Q: What does PBEsol give for AgLi2F6 [P4_2/mnm]?
A: The volume is 11.2 Å³/atom.

Q: What does PBE give for BiKNa2F6 [Fm-3m]?
A: The formation energy is -2.37 eV/atom.

Q: What does PBEsol give for PdRbCsIBr5 [Imm2]?
A: The volume is 32.9 Å³/atom.

Q: What does PBEsol give for ordered NiGe0.5Si0.5 [Pmc2_1] (biaxially strained by +1% in the (010) plane)?
A: The volume is 12.6 Å³/atom.

Q: What does PET-OMat-S (machine-learned potential) give for klockmannite CuSe [P6_3/mmc] ((0001) plane strained biaxially by +1.6%, remaining dimensions unchanged)?
A: The energy relative to the unstrained cell is 6.074 meV/atom and the mean in-plane stress, positive in tension is 2.857 GPa.

Q: What does LDA give for ordered W0.5Mo0.5 [Cmme]?
A: The bulk modulus is 313 GPa.

Q: What does PBE give for ordered Ba0.5Sr0.5RuO3 [Imm2] ((001) plane strained biaxially by +2.4%, remaining dimensions unchanged)?
A: The magnetic moment is 0.39 μB/atom.

Task: estimate the WC result for NiCoFe2 [Cm].
Answer: density of states within about 0.2 eV of the Fermi level 0.926 states/eV per atom, mean Fermi velocity 2.595 10⁵ m/s, spin polarisation near the Fermi level -57.89 % and largest spin moment on one atom 2.589 μB

Task: estimate the r²SCAN result for ordered MgIn0.5Ga1.5O4 [R-3m] (biaxially strained by +0.8% in the (0001) plane) (remark: doubtful).
Answer: hole mass (harmonic mean over directions) 1.577 m_e

As measured, unstrained GaLiO2 (Pna21) has a band gap of 5.2 eV.
Q: What does HSE06@PBE give for β-GaLiO2 (biaxially strained by +1% in the (010) plane)?
A: The calculated smallest direct gap is 4.785 eV.

Q: What does GFN1-xTB (tight binding) give for SiSn [C2/c] (-0.5% biaxial strain in the (001) plane)?
A: The energy relative to the unstrained cell is 0.384 meV/atom and the mean in-plane stress, positive in tension is -0.448 GPa.

Task: estimate the PBEsol result for ordered Ge0.5Si2.5N4 [Pm] (+2% [010] uniaxial strain).
Answer: calculated smallest direct gap 3.925 eV

Q: What does LDA give for Nb2HfCN2 [P3m1] (biaxially strained by +3% in the (0001) plane)?
A: The volume is 11.2 Å³/atom.

Q: What does rev-vdW-DF2 give for PbSi3C2Ge2 [P3m1]?
A: The density is 5.707 g/cm³, the mean distance to the nearest neighbour is 2.117 Å, the lattice constant a is 3.205 Å, the lattice constant c is 15.07 Å and the mean distance from the Pb site to its first shell of neighbours is 2.626 Å.

Q: What does r²SCAN give for Mn6FeNi [Pm-3] (remark: doubtful)?
A: The longitudinal speed of sound in a polycrystal is 6.980 km/s, the transverse speed of sound in a polycrystal is 3.312 km/s and the elastic Debye temperature is 508.5 K.

Q: What does PBE give for orthorhombic YLaO3?
A: The volume is 15.5 Å³/atom.

Task: estimate the r²SCAN+D3(BJ) result for PtZrS4 [P2/m] (biaxially strained by +0.75% in the (100) plane).
Answer: longest distance from S to its first shell of neighbours 2.562 Å and strain normal to the (100) plane -0.632 %

Q: What does PBE give for FeCo [Pm-3m] (remark: doubtful: it includes the strain energy of another functional's geometry)?
A: The energy relative to the R-3m order is -131.0 meV/atom.

Task: estimate the r²SCAN+D3(BJ) result for Sn2Te3S [Cm] (+1.5% biaxial strain in the (010) plane).
Answer: volume 30.6 Å³/atom

Q: What does HSEsol give for CrMg2SeO8 [Amm2] (keeping the Mg2CrMoO8 lattice)?
A: The calculated band gap is 3.84 eV.

Q: What does PBEsol give for ordered Ba0.5Ca0.5TiO3 [P4/mmm] ((001) plane strained biaxially by +1.5%, remaining dimensions unchanged)?
A: The mean distance to the nearest neighbour is 2.117 Å, the shortest distance from Ti to its first shell of neighbours is 1.892 Å and the longest distance from Ti to its first shell of neighbours is 2.016 Å.

Q: What does r²SCAN+rVV10 give for MoV3O6 [R3] (remark: doubtful)?
A: The magnetic moment is 0.30 μB/atom.

Q: What does PBEsol give for a sheet of WAsBr (+1% biaxial strain in its plane) (remark: without LO-TO splitting)?
A: The highest zone-center phonon is 275 cm-1.

Task: estimate the r²SCAN result for ordered ZnSe0.5Te0.5 [R3m].
Answer: density 5.470 g/cm³, mean distance to the nearest neighbour 2.503 Å, lattice constant a 4.170 Å, lattice constant c 20.40 Å and mean distance from the Zn site to its 4 nearest neighbours 2.554 Å